DFT results

| crystal | symmetry | theory | remark | net magnetization [μB/atom] |
|---|---|---|---|---|
| tetragonal Y2MgPt2 | No. 127 | PBE | - | 0.00 |
| LiTiAu2Sn2 | I-42d | r2SCAN | - | 0.05 |
| cubic MnFeCoRh | No. 216 | PBE | - | 2.23 |
| hexagonal CsPt2Hg3 | No. 191 | r2SCAN+rVV10 | - | 0.00 |
| hexagonal SiHTe | No. 172 | r2SCAN | - | 0.00 |
| HfVP | Pnma | r2SCAN | - | 0.00 |
| tetragonal SrTc2P2 | No. 139 | PBE | - | 0.00 |
| CrV2I6 | C2/m | r2SCAN+rVV10 | the magnetic order is undecided | 0.00 |
| monoclinic NaSrBO3 | No. 14 | r2SCAN | - | 0.00 |
| rhombohedral NiBO3 | No. 148 | r2SCAN+U | - | 0.20 |
| monoclinic Ni(IO3)2 | No. 4 | r2SCAN+rVV10 | - | 0.00 |
| hexagonal GdZrTaB6 | No. 194 | r2SCAN | - | 0.78 |
| tetragonal RbCuF4 | No. 129 | r2SCAN | - | 0.00 |
| Cs5Fe2(N3)F10 | C2/m | r2SCAN+U | - | 0.00 |
| trigonal CsBi | No. 152 | PBE | - | 0.00 |
| laflammeite (Pd3Pb2S2) | - | r2SCAN | - | 0.00 |
| tetragonal CuNiPtS3 | No. 115 | r2SCAN | - | 0.00 |
| hexagonal Y5Rh3 | No. 193 | PBE | - | 0.00 |
| tetragonal ZrCoRuAl | No. 119 | r2SCAN | - | 0.00 |
| hexagonal CrH | No. 194 | r2SCAN | - | 0.00 |
| trigonal NiInGaS4 | No. 156 | r2SCAN | the magnetic order is undecided | 0.00 |
| Ti2GeN | P63/mmc | r2SCAN | - | 0.00 |
| cubic CoZrF6 | No. 225 | r2SCAN | - | 0.00 |
| hexagonal Zr3Ru3As2P | No. 189 | r2SCAN | - | 0.00 |